{"formula": "cluster of 2 Re atoms on the bare monoclinic HfO2(-111) surface", "case": "lowest flat-lying form", "xc": "r2SCAN+rVV10", "shortest intracluster Re–Re distance [Å]": 2.22, "d_min(O_surf) [Å]": 2.08, "total Bader charge of the cluster [e]": 0.32, "μ_spin(cluster), Hirshfeld [μB]": 1.8, "E_adh, frozen free-cluster reference (positive = bound) [eV]": 4.48}
{"formula": "supported Re_3 cluster on bare ZrN(100)", "case": "lowest flat-lying form", "xc": "r2SCAN+rVV10", "shortest intracluster Re–Re distance [Å]": 2.46, "d_min(N_surf) [Å]": 1.94, "total Bader charge of the cluster [e]": -1.15, "μ_spin(cluster), Hirshfeld [μB]": 0.0, "E_adh, frozen free-cluster reference (positive = bound) [eV]": 10.59}